DFT results

DD-PBE0 on HSE06 geometries predicts that the Ta_Hf–Sr_Hf center in o-HfO2 (Pca2_1) (charge -2, spin 1/2, about C1 symmetry, nucleus: Sr with 8 O at 2.27 to 3.05 Å, part of the defect, 3.7 Å from the atom with the most spin) (remark: the electron may be partly the host's own; the isotropic part lacks core polarization) has an isotropic hyperfine interaction constant A_iso for ⁸⁷Sr of -0.11 MHz and a dipolar hyperfine coupling constant T of ⁸⁷Sr (A∥ = a_iso + 2T) of -0.09 MHz.